Computed values

HBO$_{2}$ (R3), wavelength: 1064 by crystal optics for second-harmonic generation (r2SCAN's bands, shifted to HSE06's gap) => birefringence Δn at 1064 nm 0.024, min. phase-matched λ$_{2ω}$ 288 nm